Calculated properties

According to optB88-vdW, LaAgCdAs2 [P3m1] has an energy of formation of -0.69 eV per atom.

At the DFT (r2SCAN) level, Sr2AgAuPd2Si4 [C222] shows an energy of formation of -0.58 eV per atom.

According to DFT (r2SCAN), BaZnGa [Imm2] has an energy of formation of -0.37 eV per atom.

According to WC, Cd6HfO8 [Fm-3m] (remark: doubtful: it includes the strain energy of another functional's geometry) has an energy of formation of -1.71 eV per atom.

At the SevenNet-0 (machine-learned potential) level, YAgAl [P-62m] shows an energy of formation of -0.44 eV per atom.

At the hybrid DFT (HSE06) level, ScZr2Ge6 [P6/mmm] (remark: doubtful: it includes the strain energy of another functional's geometry) shows an energy of formation of -0.15 eV per atom.

At the DFT-PBEsol level, TiWGe2Si2 [C2] shows an energy of formation of -0.36 eV per atom.

At the rVV10 level, SnBi2S2Te2 [R3m] shows an energy of formation of -0.38 eV per atom.